Calculated properties

Within ωB97M-V//r2SCAN+rVV10, the reaction Ga(OCH3)3* + 3 H* (on O) → Ga vacancy holding 3 H + Ga(OCH3)3(g) at a top Ga atom (originally bonded to 3 O) on bare β-Ga2O3(010) (1.37 nm² cell) (remark: not checked against measurements; the surface is metastable, as it has a lower form) is found to have an E_des(etch product) of 5.15 eV.